DFT results

We ran ωB97X-D3(BJ) on gaseous (COF)2⁻ (doublet, anion of: oxalyl fluoride) and found that its bond length r(C-F) is 1.399 Å, its bond length r(C-O) is 1.225 Å and its distance between the C atoms is 1.420 Å. When gaseous C2F2⁻ (doublet, anion of: difluoroacetylene) is calculated with ωB97X-D3(BJ), the bond length r(C-F) is 1.388 Å and the distance between the C atoms is 1.318 Å. When gaseous 1,2,4,5-C6H2F4⁻ (doublet, anion of: 1,2,4,5-tetrafluorobenzene) is calculated with ωB97X-D3(BJ) (remark: the ion is at best metastable), the bond length r(C-F) is 1.373 Å, the C-C bond length (min.) is 1.361 Å, the longest C–C bond is 1.419 Å and the bond length r(C-H) is 1.085 Å. When gaseous CF3CH=CHCF3 (name: (E)-1,1,1,4,4,4-hexafluoro-2-butene) is calculated with ωB97X-D3(BJ), the bond length r(C-F) is 1.345 Å, the C-C bond length (min.) is 1.319 Å, the longest C–C bond is 1.502 Å and the bond length r(C-H) is 1.084 Å. When gaseous CHF2CN⁺ (doublet, cation of: difluoroacetonitrile) is calculated with ωB97X-D3(BJ), the bond length r(C-F) is 1.294 Å, the bond length r(C-H) is 1.208 Å, the distance between the C atoms is 1.451 Å and the bond length r(C-N) is 1.183 Å. When gaseous CHF2CN (name: difluoroacetonitrile) is calculated with ωB97X-D3(BJ), the bond length r(C-F) is 1.351 Å, the bond length r(C-H) is 1.093 Å, the distance between the C atoms is 1.484 Å and the bond length r(C-N) is 1.146 Å.